{"compound": "amorphous InGaZnO4 of low density (4.75 g/cm³)", "system": "O atom (bonded to 1 In, 1 Ga and 1 Zn; 2.76 Å from the defect) at an O vacancy holding two H (charge 0; as two H on metals; the missing O was bonded to 1 In and 3 Zn; nearest metals Zn at 1.9 Å, In at 2.0 Å, Zn at 2.1 Å, Zn at 2.9 Å and Zn at 3.1 Å)", "method": "r2SCAN", "remark": "not checked against measurements; a learned potential made the glass; with the core hole its sign may differ", "initial-state O 1s core-level binding energy shift relative to the O average in the defect-free film [eV]": 0.02, "initial-state oxygen 1s core-electron binding energy minus that of the same atom without the defect [eV]": -0.09}